We ran r²SCAN+rVV10 on an interstitial manganese atom in molybdenite (MoS2) [P63/mmc] (remark: a lower state may be missing) and found that its unpaired electrons (charge +2) is 5, its unpaired electrons (charge +1) is 4, its unpaired electrons (charge -2) is 1, its local moment on the Mn atom (charge +2, in its PAW sphere) is 4.29 μB, its local moment on the Mn atom (charge +1, in its PAW sphere) is 4.02 μB and its local moment on the Mn atom (charge -2, in its PAW sphere) is 2.39 μB.
When ruthenium replacing yttrium in Y3Al5O12 garnet is calculated with DFT-r2SCAN (remark: the spin is unsure), the unpaired electrons (charge +2) is 1, the unpaired electrons (charge -1) is 4, the unpaired electrons (charge -2) is 1, the unpaired electrons (charge -3) is 0.0, the local moment on the Ru atom (charge +2, in its PAW sphere) is 0.69 μB and the local moment on the Ru atom (charge -1, in its PAW sphere) is 3.41 μB.
When an interstitial argon atom in rhombohedral BaTiO3 is calculated with DFT-r2SCAN (remark: the spin is unsure; a lower state may be missing), the unpaired electrons (charge +4) is 0.0.
When Cr on Hf's site in HfZrO4 [Cmmm] is calculated with DFT-r2SCAN, the unpaired electrons (charge +2) is 0.0, the unpaired electrons (charge +1) is 1, the unpaired electrons (charge 0) is 2, the unpaired electrons (charge -1) is 3, the unpaired electrons (charge -2) is 4 and the unpaired electrons (charge -3) is 5.
When an interstitial tungsten atom in γ-InSe is calculated with r²SCAN+rVV10 (remark: the spin is unsure; a lower state may be missing), the unpaired electrons (charge +3) is 3, the unpaired electrons (charge 0) is 0.0 and the local moment on the W atom (charge +3, in its PAW sphere) is 2.45 μB.
When an interstitial tungsten atom in sinoite (Si2ON2) is calculated with DFT-r2SCAN (remark: the spin is unsure; a lower state may be missing), the unpaired electrons (charge +2) is 2, the unpaired electrons (charge +1) is 3, the unpaired electrons (charge 0) is 2, the unpaired electrons (charge -1) is 1, the unpaired electrons (charge -2) is 0.0 and the unpaired electrons (charge -3) is 1.
We ran r²SCAN+rVV10 on arsenic replacing zinc in zinc-blende ZnTe and found that its unpaired electrons (charge +1) is 0.0, its unpaired electrons (charge 0) is 1, its unpaired electrons (charge -1) is 0.0, its unpaired electrons (charge -3) is 0.0 and its local moment on the As atom (charge 0, in its PAW sphere) is 0.33 μB.
We ran DFT-r2SCAN on an interstitial platinum atom in t-ZrO2 (remark: the spin is unsure; a lower state may be missing) and found that its unpaired electrons (charge +5) is 1, its unpaired electrons (charge +4) is 0.0, its unpaired electrons (charge +2) is 0.0, its unpaired electrons (charge 0) is 0.0 and its local moment on the Pt atom (charge +5, in its PAW sphere) is 0.00 μB.
When molybdenum replacing carbon in 3C-SiC [F-43m] is calculated with DFT-r2SCAN (remark: the spin is unsure), the unpaired electrons (charge +2) is 0.0, the unpaired electrons (charge +1) is 1, the unpaired electrons (charge 0) is 2, the local moment on the Mo atom (charge +1, in its PAW sphere) is 0.56 μB and the local moment on the Mo atom (charge 0, in its PAW sphere) is 1.09 μB.
When In on Ge's site in alpha-quartz GeO2 [P3121] is calculated with DFT-r2SCAN (remark: the spin is unsure), the unpaired electrons (charge +3) is 2, the unpaired electrons (charge 0) is 1, the unpaired electrons (charge -1) is 0.0 and the local moment on the In atom (charge +3, in its PAW sphere) is 0.00 μB.
When molybdenum replacing magnesium in normal spinel MgAl2O4 is calculated with DFT-r2SCAN (remark: the spin is unsure), the unpaired electrons (charge +4) is 0.0, the unpaired electrons (charge +3) is 1, the unpaired electrons (charge +2) is 2, the unpaired electrons (charge +1) is 3, the unpaired electrons (charge 0) is 4 and the unpaired electrons (charge -1) is 5.
We ran DFT-r2SCAN on an interstitial potassium atom in hexagonal La2O3 [P-3m1] (remark: a lower state may be missing) and found that its unpaired electrons (charge +1) is 0.0, its unpaired electrons (charge 0) is 1 and its local moment on the K atom (charge 0, in its PAW sphere) is 0.00 μB.
When boron replacing fluorine in cubic CaF2 is calculated with DFT-r2SCAN (remark: the spin is unsure; a lower state may be missing), the unpaired electrons (charge +4) is 0.0.
When bismuth replacing tungsten in 2H-WSe2 is calculated with r²SCAN+rVV10 (remark: the spin is unsure), the unpaired electrons (charge -2) is 1 and the local moment on the Bi atom (charge -2, in its PAW sphere) is 0.01 μB.
We ran DFT-r2SCAN on an interstitial gold atom in zinc-blende GeSi (remark: the spin is unsure; a lower state may be missing) and found that its unpaired electrons (charge +1) is 0.0, its unpaired electrons (charge 0) is 1 and its local moment on the Au atom (charge 0, in its PAW sphere) is 0.13 μB.
When an interstitial cobalt atom in B3 AlAs is calculated with DFT-r2SCAN (remark: a lower state may be missing), the unpaired electrons (charge +1) is 2, the unpaired electrons (charge -1) is 0.0 and the local moment on the Co atom (charge +1, in its PAW sphere) is 1.81 μB.